Computed values

the reaction CH2C(O)CHC(CH2)O* → CH2C(O)CHC(CH)O* + H* on Rh(111) precovered with 6.0 CO per nm², 1.01 nm² cell
functional: rev-vdW-DF2
C-H bond length in the transition state (breaking bond): 1.73 angstrom
absolute value of the transition-state imaginary frequency, frozen slab: 631 cm⁻¹
Q_ads^TS (Bader, net): -0.64 e
E_ZPE(TS) − E_ZPE(IS): -0.16 eV

CH3C(CH)CH2* → CH3C(CH)CH* + H* on the Si-terminated Mo3Si(110) surface
functional: rev-vdW-DF2
C-H bond length in the transition state (breaking bond): 1.73 angstrom
absolute value of the transition-state imaginary frequency, frozen slab: 770 cm⁻¹
Q_ads^TS (Bader, net): -1.64 e
E_ZPE(TS) − E_ZPE(IS): -0.14 eV